First-principles data

Within HSE06 hybrid DFT, La3NiAl2O9 (P321) is found to have a highest Ni on-site moment magnitude within atom-centered spheres of 1.16 μB and a highest O on-site moment magnitude within atom-centered spheres of 0.15 μB.

SnK₂P₂ (No. 72) was studied in r²SCAN+rVV10, where its volume per atom equals 30.9 A^3/atom.

Within r2SCAN meta-GGA, VAl (Pmma) is found to have a mean Bader basin volume V_Bader of V of 13.8 Å3 and a mean Bader basin volume V_Bader of Al of 14.9 Å3.

Within r²SCAN+SOC, CdSb₂H₄F₁₆ (No. 2) is found to have a spin splitting of the valence band of 0.00 meV, a spin-splitting coefficient α_VB of 0.00 eV Å, a conduction band spin-splitting energy of 0.00 meV and a spin-splitting parameter α of the conduction band of 0.00 eV Å.

Within r2SCAN meta-GGA, Fe₁₁Mo₆C₅ (No. 12) is found to have a N_4d(E_F) of Mo in states/(eV·Mo atom) of 0.75, a N_3d(E_F) of Fe in states/(eV·Fe atom) of 0.59 and a N_2p(E_F) of C in states/(eV·C atom) of 0.13.

Within r²SCAN+rVV10, HfLiKCl₆ (No. 163) is found to have an ab-plane hole mass of 14 m_0 and an effective hole mass along the crystallographic c axis of 20 m_0.

Within HSE06 hybrid DFT, SrReH9 (P63/mmc) is found to have a calculated energy gap of 4.86 eV.

Y8GaTe4S3 (R-3m) was studied in r²SCAN+rVV10, where its reflectance (λ = 450 nm) equals 30 %, its reflectance (λ = 550 nm) equals 30 %, its reflectance (λ = 633 nm) equals 40 % and its reflectance (λ = 650 nm) equals 43 %.

Within r2SCAN meta-GGA, AlFeCrV (No. 216) is found to have a reflectance (λ = 450 nm) of 54 %, a reflectance (λ = 550 nm) of 56 %, a reflectance (λ = 633 nm) of 53 % and a reflectance (λ = 650 nm) of 52 %.

Within r2SCAN meta-GGA, Y6FeSi2S14 (P3) is found to have a Pugh's ratio B/G of 2.43, a compressional wave velocity of 5.38 km/s, a transverse elastic wave velocity v_t of 2.78 km/s, a mean sound speed of 3.11 km/s, a T_Debye of 337 K and a κ_L,min of 0.81 W/(m·K).

ErCoGe (Pnma) was studied in r2SCAN meta-GGA, where its NN Co–Ge separation equals 2.44 Å and its NN Er–Co separation equals 2.82 Å.

Within r²SCAN+rVV10, Tl2OsCl4F2 (C2/m) is found to have an E_above_hull of 9 meV/atom, a cohesive energy per atom of 3.60 eV atom⁻¹, a density of 6.38 g/cm3 and a DFT+SOC formation energy of -1.300 eV atom⁻¹.

Al₇Ga₂W₂ (No. 12) was studied in r2SCAN meta-GGA, where its electronic density of states N(E_F) with SO coupling equals 0.28 per eV per atom.

Within r2SCAN meta-GGA, CoMoP (No. 189) is found to have a shear modulus μ of 141 GPa, an elastic modulus of 359 GPa, a Poisson's ratio of 0.28, a density of 8.60 g/cm3, a bulk modulus −V(∂P/∂V) of 268 GPa and a Ranganathan–Ostoja-Starzewski anisotropy index of 0.02.

SnTlSe₃ (No. 2) was studied in r²SCAN+rVV10, where its Tl 6s electron count per atom (filled states) equals 1.9, its band center ε_6s − E_VBM of occupied Tl states equals -4.41 eV, its Tl 6p electron count per atom (filled states) equals 0.9, its Sn 5s electron count per atom (filled states) equals 1.3, its band center ε_5s − E_VBM of occupied Sn states equals -7.85 eV and its Sn 5p electron count per atom (filled states) equals 2.1.

VAg₂LiO₄ (No. 82) was studied in r2SCAN meta-GGA, where its NN V–O separation equals 1.72 Å, its NN Li–O separation equals 1.93 Å and its NN Ag–O separation equals 2.33 Å.